Computed values

Task: estimate the r2SCAN, from the optical spectrum result for cubic SrHg in Pm-3m.
Answer: plasma energy of the free electrons 5.43 eV

Task: estimate the r2SCAN, from the optical spectrum result for CsRbAu in C2/m.
Answer: plasma energy of the free electrons 2.00 eV

Q: What does r2SCAN, from the optical spectrum give for cubic Li2MgBi in Fm-3m?
A: The plasma energy of the free electrons is 5.97 eV.

Task: estimate the r2SCAN, from the optical spectrum result for tetragonal CaIr2Ge2 in I4/mmm.
Answer: plasma energy of the free electrons 4.34 eV

Q: What does PBE, from the optical spectrum give for YPt2Ga2 in I4/mmm (wavelength: 633, thickness: 10)?
A: The plasma energy of the free electrons is 5.95 eV.

Task: estimate the r2SCAN+rVV10, from the optical spectrum result for orthorhombic Cs2Au3Hg in Pmma.
Answer: plasma energy of the free electrons 2.65 eV

Task: estimate the PBEsol, from the optical spectrum result for monoclinic Li2Y3O5 in C2/m (wavelength: 633, thickness: 200).
Answer: plasma energy of the free electrons 3.15 eV

Q: What does r2SCAN, from the optical spectrum give for SrTl5 in P-62m?
A: The plasma energy of the free electrons is 4.95 eV.

Q: What does r2SCAN, from the optical spectrum give for Nb2AlC MAX phase?
A: The plasma energy of the free electrons is 4.72 eV.

Q: What does r2SCAN, from the optical spectrum give for tetragonal dimolybdenum boride?
A: The plasma energy of the free electrons is 5.83 eV.

Q: What does PBEsol, from the optical spectrum give for L12 Cu3Al in Pm-3m (wavelength: 800, thickness: 10)?
A: The plasma energy of the free electrons is 8.87 eV.

Task: estimate the r2SCAN, from the optical spectrum result for NiGe2 in Cmce.
Answer: plasma energy of the free electrons 5.27 eV

Q: What does r2SCAN+rVV10, from the optical spectrum give for tetragonal Sc2SbO2 in I4/mmm?
A: The plasma energy of the free electrons is 5.30 eV.

Q: What does r2SCAN, from the optical spectrum give for monoclinic NbSeS in Cm (wavelength: 550, thickness: 200)?
A: The plasma energy of the free electrons is 1.92 eV.

Task: estimate the PBEsol, from the optical spectrum result for tetragonal SrPb2Sn in P4/mmm (wavelength: 532, thickness: 10).
Answer: plasma energy of the free electrons 4.29 eV

Q: What does PBEsol, from the optical spectrum give for trigonal Mg4Hg3P2 in P-3m1 (wavelength: 532, thickness: 10)?
A: The plasma energy of the free electrons is 4.11 eV.

Task: estimate the PBEsol, from the optical spectrum result for tetragonal Ti3O5F in P4/mmm (wavelength: 633, thickness: 10).
Answer: plasma energy of the free electrons 3.54 eV

Q: What does r2SCAN+D4, from the optical spectrum give for tetragonal HfGeTe in P4/nmm?
A: The plasma energy of the free electrons is 2.84 eV.

Task: estimate the PBEsol, from the optical spectrum result for orthorhombic CaY2Te3 in Immm (wavelength: 633, thickness: 200).
Answer: plasma energy of the free electrons 4.44 eV

Q: What does r2SCAN+rVV10, from the optical spectrum give for cubic Li2PbBi in Fm-3m?
A: The plasma energy of the free electrons is 8.64 eV.

Task: estimate the r2SCAN, from the optical spectrum result for Zr3NiO in Cmcm.
Answer: plasma energy of the free electrons 3.29 eV

Q: What does PBEsol, from the optical spectrum give for NbW2Al in P42/mmc (wavelength: 633, thickness: 10)?
A: The plasma energy of the free electrons is 2.90 eV.

Task: estimate the PBEsol, from the optical spectrum result for MgAgCd in I4mm (wavelength: 350, thickness: 10).
Answer: plasma energy of the free electrons 7.48 eV

Task: estimate the r2SCAN, from the optical spectrum result for hexagonal Sc2Al in P63/mmc.
Answer: plasma energy of the free electrons 2.96 eV

Q: What does PBE, from the optical spectrum give for cubic BaSrCd2 in Fm-3m (wavelength: 633, thickness: 10)?
A: The plasma energy of the free electrons is 3.89 eV.

Task: estimate the r2SCAN, from the optical spectrum result for cubic SrMgIn6 in Fm-3m.
Answer: plasma energy of the free electrons 7.27 eV

Task: estimate the r2SCAN, from the optical spectrum result for cubic AcB6 in Im-3m.
Answer: plasma energy of the free electrons 6.97 eV

Q: What does r2SCAN, from the optical spectrum give for orthorhombic ScZr3Ni2 in Pmc21?
A: The plasma energy of the free electrons is 2.52 eV.

Q: What does r2SCAN, from the optical spectrum give for orthorhombic ThBi2Te in Cmcm?
A: The plasma energy of the free electrons is 3.39 eV.

Q: What does r2SCAN+rVV10, from the optical spectrum give for trigonal Lu3ScS2Cl4 in P3m1?
A: The plasma energy of the free electrons is 3.30 eV.

Q: What does PBEsol, from the optical spectrum give for tetragonal BiTh2N2 in I4/mmm (wavelength: 633, thickness: 10)?
A: The plasma energy of the free electrons is 3.92 eV.

Q: What does r2SCAN, from the optical spectrum give for rhombohedral Li7Pt4SnSb3 in R3m?
A: The plasma energy of the free electrons is 5.34 eV.